Simulation summary

Vac_B in rhombohedral Sr6ScAl(BO3)6 [R-3, #148] was studied in r2SCAN with HSE06 band edges, where its number of unpaired electrons in the +2 charge state equals 1, its number of unpaired electrons in the +1 charge state equals 0.00, its number of unpaired electrons in the 0 charge state equals 1, its number of unpaired electrons in the -1 charge state equals 0.00, its number of unpaired electrons in the -2 charge state equals 1 and its number of unpaired electrons in the -3 charge state equals 0.00.